First-principles data

Calculations on O9SnV3 (P-1) (element: V) with PBEsol+U+V yield a mean U_LR of 6.64 eV, an average metal–ligand intersite Hubbard V from linear response of 1.52 eV and a PBEsol+U+V d-orbital weight at the VBM of 42 %.
With PBEsol+U+V, we obtain for LiNi3O4 (C2/m) (element: Ni) a mean U_LR of 8.41 eV, an average metal–ligand intersite Hubbard V from linear response of 0.92 eV and a PBEsol+U+V d-orbital weight at the VBM of 12 %.